DFT results

Compound, Symmetry, Method, Remark, Result, measured
tetragonal Zr₄CuAs, I422, DFT-r2SCAN, -, electrical resistivity of a square nanowire 8 nm wide at 300 K (r2SCAN) 48.8 uOhm cm, -
monoclinic Pt₅Ge₂, C2/c, DFT-r2SCAN, -, cell volume per atom 16.2 Å³/atom, -
tetragonal AgZn₂InTe₄, I-42m, r²SCAN+rVV10, -, "electron density-of-states effective mass 0.10 m_0; m*_DOS,h 1.08 m_0; smallest vertical gap to the next band up among states near the conduction band edge 1.19 eV; minimum directional electron effective mass 0.10 m_0; largest principal value of the conduction-band effective mass tensor 0.11 m_0; absolute CBM offset between spin channels 0.00 eV", -
hexagonal BaZnPb, P6₃/mmc, vdW-DF3-opt2, -, ΔH_f -0.45 eV atom⁻¹, -
monoclinic AgSn₂As₃, Cc, r²SCAN+rVV10, -, "T_vis (daylight, 10 nm thick film) 39 %; plasmonic FOM (−Re ε/Im ε) at 633 nm 0.00; reflectance R at λ = 633 nm 38 %; polarization contrast in reflectance at 633 nm 4 points", -
rhombohedral Fe₈Al₃, R-3m, "r²SCAN, for the best-conducting or the mean polarisation", above a zero of ε1 at 5.40 eV that is too damped to count, energy ħω_pl of the lowest plasma resonance (highest-conductivity or mean polarisation) 17.15 eV, -
low-temperature Ru₂Ge₃, -, DFT-r2SCAN, -, density ρ 9.19 g/cm^3; E_hull (compound itself excluded from the hull) -85 meV per atom; cohesive energy (E_coh) 5.17 eV atom⁻¹, "density 9.23 g/cm³ (orthorhombic Ru2Ge3 type, X-ray density)"
tetragonal GdAuTe₂, P-42₁m, Boltzmann equation in r²SCAN, -, average phonon linewidth-to-frequency ratio at 300 K from the Boltzmann transport equation with r2SCAN 35.53 %, -
InAl7N8, Cm, DFT-r2SCAN, without LO-TO splitting, highest Γ-point phonon frequency 759 1/cm, -
(110)-oriented cubic BaCd surface, Pm-3m, r²SCAN+rVV10, -, surface formation energy 0.56 J m⁻², -
triclinic BiNiO(AsO₄), P-1, r²SCAN+U, -, largest atomic magnetic moment 1.71 μB; magnetic polarization J 0.00 T; ferromagnetic stabilization energy relative to the lowest competing magnetic order -4 meV per magnetic atom, -
orthorhombic Hf₃ZnO, Cmcm, "Meep, on r²SCAN+rVV10", -, polarization extinction ratio (PER) of the wire grid at 193 nm 22.1 dB; pass-axis transmittance of the wire grid at 193 nm 28 %, -